First-principles data

[MS1] MgPb3S2Se2 (space group R-3m, rhombohedral) (remark: doubtful: it includes the strain energy of another functional's geometry): formation enthalpy = -0.69 eV/atom
[optB86b-vdW+U+SOC] U2O4BrCl, nanosheet: calculated band gap Eg = 1.96 eV
[r²SCAN] Mg2Pd4AuBi (11-20) surface (space group R-3m, rhombohedral), 9.1 Å thick layer: specific surface energy = 0.91 J/m^2
[GGA-PBEsol] In4GaAlSb6 (space group C2, monoclinic), Si incorporated on the In sublattice (site 2 of 4), site fraction 1/12: DOS near EF (about ±0.4 eV) = 0.409 states/eV per atom
[evGW@r2SCAN] Bi2SiO5 (space group Cmc21): calculated band gap Eg = 4.33 eV
[HISS] Pb2As3O6Br (space group P21/m), Te substituting for Br, 1 in 4: calculated maximum gap around the Fermi energy = 2.402 eV, calculated highest occupied to lowest unoccupied eigenvalue gap = 1.482 eV, total spin magnetic moment of the cell = 1 Bohr magnetons, max. atomic spin moment ms = 0.716 Bohr magnetons
[optB88-vdW] ordered Sr0.25Ca0.75Mg (space group P4/mmm, tetragonal): DOS near EF (about ±0.4 eV) = 0.836 states/eV per atom
[HSE] Sn2PO4Cl (space group Ama2, orthorhombic), S incorporated on the O sublattice (site 3 of 3), site fraction 1/24: calculated maximum gap around the Fermi energy = 3.894 eV, calculated highest occupied to lowest unoccupied eigenvalue gap = 3.894 eV
[mTASK] PtPbAsO6 (space group P312, trigonal): DOS near EF (about ±0.4 eV) = 0.291 states/eV per atom
[HSE] ordered Mg0.125Zn0.875O (space group Cm, monoclinic), neutral Zn vacancy defect (site 5 of 7), supercell of 32 atoms: calculated maximum gap around the Fermi energy = 1.896 eV, calculated highest occupied to lowest unoccupied eigenvalue gap = 0.339 eV, total spin magnetic moment of the cell = 2 Bohr magnetons, max. atomic spin moment ms = 0.547 Bohr magnetons
[r2SCAN+D3(BJ)] Os2O2Br3Cl (space group C2): formation enthalpy = -0.73 eV/atom
[GGA-PBEsol] Fe2Ni5 (100) surface (space group C2/m, monoclinic), 5.0 Å thick layer: DOS near EF (about ±0.2 eV) = 1.215 states/eV per atom, spin polarization near the Fermi level = -70.25 %, max. atomic spin moment ms = 2.753 Bohr magnetons
[vdW-DF-cx] Sr2Ag4In3Al (space group P-4m2), neutral Ag interstitial, 30-atom cell, from the pure elements (remark: doubtful: it includes the strain energy of another functional's geometry): defect formation energy = 0.91 eV
[HISS] Co2Pt (110) surface (space group I4/mmm, tetragonal), 7.4 Å thick layer (remark: doubtful: it includes the strain energy of another functional's geometry): specific surface energy = 1.45 J/m^2
[GGA-PBEsol] CaAu3Sn3 (space group P21/m), (110) surface, 8.0 Å film: specific surface energy = 0.64 J/m^2
[GGA-PBEsol] ordered Zr0.5Ti0.5I2, Nb incorporated on the Zr sublattice in a sheet, site fraction 1/6: workfunction = 3.84 eV
[GGA-PBEsol] TiPtNiZn (space group I-4m2): DOS near EF (about ±0.4 eV) = 0.670 states/eV per atom
[GGA-PBEsol] AlGeP (space group P3m1, trigonal), Pb incorporated on the Ge sublattice (next to 1 Al and 3 Ge), site fraction 1/8: substitution energy E_sub = 1.24 eV
[N12] ZrTi2MoZn2 (space group Cmmm, orthorhombic): V/N = 16.4 Å³ per atom
[r2SCAN+D3(BJ)] Cs5CuO2Te (space group P4/mmm, tetragonal), neutral Cu vacancy defect, supercell of 36 atoms: total spin magnetic moment of the cell = 1 Bohr magnetons, max. atomic spin moment ms = 0.134 Bohr magnetons
[r²SCAN] Sc3SiSe, (100) thin film, around 15 Å in thickness, indices relative to the ordered structure's axes, outermost Sc exchanged for Ga: workfunction = 4.61 eV
[vdW-DF2] La2ReO5 (space group I4/m), (101) surface, 9.9 Å film: workfunction = 3.37 eV
[GGA-PBEsol] MnAu12Cu3 (space group P4/mmm, tetragonal), neutral Cu-on-Au antisite defect (site 1 of 5), relative to the pure elements, supercell of 32 atoms: defect formation energy = 0.18 eV
[r²SCAN] BaAg2VSe2S2 (space group C2, monoclinic): DOS near EF (about ±0.4 eV) = 0.268 states/eV per atom, spin polarization near the Fermi level = 87.29 %, max. atomic spin moment ms = 1.179 Bohr magnetons
[GGA-PBEsol] chalcopyrite MgSiAs2, Fe incorporated on the Si sublattice, site fraction 1/8 (remark: doubtful: the cell isn't fully relaxed): substitution energy E_sub = 1.93 eV
[GGA-PBEsol] Ba3Mg6Cu2AgIn3 (space group Fmm2, orthorhombic): formation enthalpy = -0.19 eV/atom
[HSE] ordered In0.5Ga0.5S (100) surface (space group C2/c, monoclinic), 11.7 Å thick layer: calculated smallest valence-to-conduction band gap at the same k-point = 0.469 eV
[HSE] Co4B6O13 (space group I-43m, cubic), Bi incorporated on the Co sublattice, site fraction 1/8 (remark: not the ground state): calculated maximum gap around the Fermi energy = 2.633 eV, calculated highest occupied to lowest unoccupied eigenvalue gap = 0.378 eV, total spin magnetic moment of the cell = 20 Bohr magnetons, max. atomic spin moment ms = 2.711 Bohr magnetons
[GGA-PBEsol] Tl2GeF6 (110) surface (space group Fm-3m, cubic), 12.0 Å thick layer: specific surface energy = 0.11 J/m^2
[r²SCAN] Zn3Si3WO12 (space group R3), Ga substituting for Si, 1 in 6: total spin magnetic moment of the cell = 1 Bohr magnetons, max. atomic spin moment ms = 0.542 Bohr magnetons
[LDA] ilmenite-type ZnTiO3 (space group R-3), In substituting for Zn, 1 in 8: calculated maximum gap around the Fermi energy = 2.912 eV, calculated highest occupied to lowest unoccupied eigenvalue gap = 0.000 eV; vs lab value: undoped ZnTiO3 (R-3): band gap = 3.1 eV
[rev-vdW-DF2] Hf4SbAsP2 (space group P-6m2, hexagonal): DOS near EF (about ±0.2 eV) = 0.216 states/eV per atom